Calculated properties

ordered In0.5Ga0.5N (space group No. 156); GFN1-xTB (tight binding); volume: 15.0 Å³/atom
AuCrO2 (gold chromium oxide) (space group No. 12); PBEsol; hole mass (harmonic mean over directions): 0.722 m_e; largest spin moment on one atom: 2.260 μB
pyrochlore yttrium pyrogermanate (space group No. 227), ε_[111] = +2.4%, uniaxial; HSE06@PBE; calculated smallest direct gap: 5.021 eV
Sc2GeSiO7 (space group No. 8); HSE06; calculated smallest direct gap: 6.718 eV
ZnSe (space group R3m), +0.5% biaxial strain in the (0001) plane; PBEsol; calculated smallest direct gap: 1.221 eV [experiment: unstrained ZnSe (zincblende, F-43m): band gap = 2.82 eV (0 K)]
Mg3HgSTe3 (space group Pmm2), +1% uniaxial strain along [100]; PBE0+D3(BJ)-ATM; calculated band gap: 2.64 eV
K2NaCl3 (space group P-3m1), -1.2% biaxial strain in the (0001) plane; PBE; lattice constant a: 4.277 Å; lattice constant c: 10.82 Å; density: 2.011 g/cm³; mean distance to the nearest neighbour: 3.025 Å; shortest distance from K to its first shell of neighbours: 3.129 Å; longest distance from K to its first shell of neighbours: 3.132 Å
GaAlAs2 (space group P3m1), P3m1 order with 33% unlike pairs; SevenNet-l3i5 (machine-learned potential); energy relative to the P3m1 order with 17% unlike pairs: -0.676 meV/atom